optB88-vdW//r²SCAN+rVV10 predicts that the reaction N-H* + Ru(EtCp)2 → N-Ru(EtCp)* + EtCpH (Ru(EtCp)2 = bis(ethylcyclopentadienyl)ruthenium) at a full inhibitor layer of pivalic acid (bound by tBuCOOH + NH2* → C5H9O2* + NH3; 3.4 per nm²), less one molecule per cell, on amorphous Si3N4 with 4.3 NH2 and 4.3 NH per nm² (1.16 nm² cell) (remark: not checked against measurements; a higher saddle may lie on the way; its edge-sharing tetrahedra may be unusually reactive; one patch of a glass that a learned potential made; the slab has a lower form) has a ΔE_TS (vs. separated reactants) of 3.01 eV, an energy barrier with respect to the adsorbed state of 4.12 eV and a change in transition-state energy due to the inhibitor (inhibited − uninhibited, most favorable site on each) of 1.71 eV.
optB88-vdW//rev-vdW-DF2 gives the dissociation of adsorbed CH3C(CH)CH3 into adsorbed CH3C(C)CH3 and H on Mo(110) (remark: the same calculation in rev-vdW-DF2 missed its lab check) an activation barrier relative to the adsorbed reactant of 0.42 eV.
r2SCAN meta-GGA gives an O atom (bonded to 2 In and 1 Ga; to 2 In and 2 Ga without the defect; 2.89 Å from the defect) at interstitial H (charge +1; as a hydroxyl; nearest metals Ga at 2.4 Å, Ga at 2.5 Å, In at 2.7 Å, Ga at 2.8 Å and Ga at 3.0 Å) in In-Ga-O in the amorphous phase (In:Ga at. ratio 1:5) (remark: such values missed their lab check; a learned potential made the glass) a nuclear quadrupole coupling constant C_Q of ¹⁷O of 4.01 MHz and an asymmetry η_Q of the quadrupole coupling tensor of 0.30.
DFT-LDA predicts that wurtzite-type AlN containing Ge at 6.25% of cation sites and charge-balancing cation vacancies at 2.08% of cation sites (fully relaxed Al44Ge3N48 supercell, one special quasi-random structure) (remark: the same calculation in r2SCAN+rVV10 missed its lab check) has an electromechanical coupling coefficient k_t² of 8.2 %.